Computed values

We ran HSE06 on a Ge-on-Al substitution (GeAl) (next to 8 Al and 4 W) in intermetallic W2RuAl5 (P4/mmm) (1 in 20) and found that its DOS within ~0.4 eV of EF is 0.411 states/eV per atom. We ran PBEsol on the neutral W vacancy (VW) in Ta2WSi2 (tantalum tungsten silicide) (P4/mbm) (30-atom cell) and found that its DOS within ~0.4 eV of EF is 0.538 states/eV per atom.